K4Li2AsP (Amm2) by DFT (LDA) -> calculated band gap E_g 0.93 eV
WMo2S2Se4, 2D form by DFT-PBE -> electron affinity χ 3.89 eV